Compound; Space group; Case; Theory; Remark; Result
hydroxylated monoclinic HfO2(-111), with 2.3 terminal OH and 2.3 bridging OH per nm²; -; "Se atom (in HSe; bonded to H, and to Hf of the surface; accepting an H bond from O) of reacted H2Se (split into HSe (on Hf) and H (on O)), coverage 0.76 per nm²"; r2SCAN ΔSCF on r2SCAN+rVV10 geometries; "its lab check passed, but had no case like this; its calibration, in a metal, may not carry over; other products may be lower"; Se 3d5/2 core-electron binding energy (CEBE) from the adsorbate-free substrate's vacuum level on a scale anchored to one measured line 59.01 eV
gas-phase dissociative electron attachment e⁻ + InMe(OSiH3) → InMe + SiH3O⁻; -; -; CCSD(T)//ωB97X-D3(BJ); not checked against measurements; thermodynamic threshold energy at 0 K -0.47 eV
H-terminated AlN(0001); -; reaction GaH(g) + H* → GaH2* (insertion in a surface bond) at a surface Al atom, H on three top atoms in four, 1.00 nm² cell; r2SCAN+rVV10; -; "Ga-Al bond length of the newly formed bond in the product 2.50 Å; Ga-H bond length of the newly formed bond in the product 1.54 Å"
gas-phase reaction CrO2Me2 → CrO2Me + Me; -; -; a collision-limit estimate on CCSD(T)//PBE0-D3(BJ); "not checked against measurements; a large T1 diagnostic; the program warned about an electronic state"; "upper limit of log10 k∞ (k∞ in s⁻¹) at 200 °C -8.2; upper limit of log10 k∞ (k∞ in s⁻¹) at 300 °C -3.5; upper limit of log10 k∞ (k∞ in s⁻¹) at 400 °C -0.3"
amorphous Si40O70 cell representing SiOₓ at x = 1.75; -; one H2O molecule, at one cell's bottleneck, in a ring of 8 Si and 7 O atoms, centred 2.43 Å from the nearest atom of the undisturbed glass, closest contact H to O 1.85 Å; PBE0-D3(BJ) on r2SCAN+rVV10 geometries; "not checked against measurements; the glass is a bond-switching model"; "activation energy for permeation, from the gas phase to the top of the easiest path through the glass 0.02 eV; E_a for diffusion (highest transition state on the easiest route through the glass vs. the most stable site) 0.55 eV"
substrate-free ZrO2 film 8 cation layers thick, cut parallel to the (-101) plane of the monoclinic P21/c crystal; -; with 3 × (O replaced by 2 F) on each face per 35 Å² cell; one-shot HSE06 on r2SCAN+rVV10 orbitals and geometries; "not checked against measurements; the k-mesh can miss a band edge"; electron affinity from the bulk CBM, averaged over both surfaces 3.79 eV
tetragonal B1 La1 N1 Ni1; P4/nmm, tetragonal; r2SCAN structure; r2SCAN meta-GGA; -; "specific Sharvin conductance, (001) plane 0.465 ×10¹⁵ S/m²; specific Sharvin conductance, (100) plane 0.690 ×10¹⁵ S/m²; specific Sharvin conductance, (110) plane 0.696 ×10¹⁵ S/m²; specific Sharvin conductance, (101) plane 0.654 ×10¹⁵ S/m²; specific Sharvin conductance, (111) plane 0.670 ×10¹⁵ S/m²"
cubic Al1 Os1; Pm-3m, cubic; 0.2 at.% excess Al; r2SCAN + transition-state theory with r2SCAN vibrations; "this method missed its lab check on diffusion in compounds; uses lower magnetic states in which it wasn't relaxed; a lower path may exist"; "activation energy for net-transport (not tracer) diffusion of Al at 300 °C 3.75 eV; base-10 logarithm of the net-transport diffusion coefficient of aluminum, as distinct from its tracer value, in cm²/s at 100 °C -54.7; base-10 logarithm of the net-transport diffusion coefficient of aluminum, as distinct from its tracer value, in cm²/s at 300 °C -37.0; base-10 logarithm of the net-transport diffusion coefficient of aluminum, as distinct from its tracer value, in cm²/s at 400 °C -32.1; frequency factor D_0 for net Al transport (not the tracer value) 9e-05 cm²/s; activation volume describing the pressure dependence of the net-transport, non-tracer diffusivity of Al 1.02 atomic volumes"
bare W(110) slab; -; "surface W atom (bonded to 10 W, and to 2 C and Ru of the adsorbate; 0.1 Å below the adsorbate-free surface's top heavy atom) beside intact adsorbed tricarbonyl(2,3-dimethylbutadiene)ruthenium, coverage 0.88 per nm²"; r2SCAN ΔSCF on r2SCAN+rVV10 geometries; "its lab check passed, but had no case like this; at best metastable, as a reacted form is lower"; "W 4f7/2 core-electron binding energy (CEBE) from E_F on a scale anchored to one measured line 30.91 eV; ΔE_B(W 4f7/2) relative to the substrate line -0.48 eV; W 4f7/2 XPS shift due to initial-state effects, measured from the substrate's own peak -0.40 eV; screening component of the substrate-referenced tungsten 4f7/2 binding-energy shift -0.08 eV"
face-centered cubic Ir; -; vacancy-mediated ruthenium diffusion on the iridium sublattice, path: the lowest for long-range travel; RPBE; "a rival form or path lies close; the same calculation in PBEsol missed its lab check"; "lowest eigenvalue of the saddle-point elastic dipole tensor relative to the orientation-averaged ground state (positive for lattice expansion) 1.2 eV; middle eigenvalue of ΔP = P_saddle − ⟨P_ground state⟩, with ⟨ ⟩ the average over orientations (positive for lattice expansion) 4.8 eV; maximum eigenvalue of the elastic dipole difference P_saddle − ⟨P_gs⟩, with ⟨ ⟩ the average over orientations (positive = expansive) 18.0 eV"
gas-phase reaction Ru(C2H5)Cp(CO)2 → Ru(C2H5)(CO)2 + Cp; -; -; a collision-limit estimate on ωB97M-V//PBE0-D3(BJ) with Lindemann falloff; "not checked against measurements; unsure, as CCSD(T) disagrees"; log k upper limit (base 10, k in s⁻¹) at 300 °C and 100 Pa N2 -13.0
aqueous oxidation of the Si-Si bond of SiH2(OH)-SiH2CH3 (a cluster model of carbon-doped silicon) by HO2⁻; -; 3 further explicit waters, etchant at 1 mol/L, multistep oxidation; r2SCAN-D4/SMD//B3LYP-D4; this method missed its lab check; "effective activation Gibbs energy at 25 °C (maximum rise above the lowest preceding minimum, reactants included) 34.8 kJ/mol; log10(k_Eyring/s⁻¹) per bond at 25 °C with 1 mol/L etchant 6.7"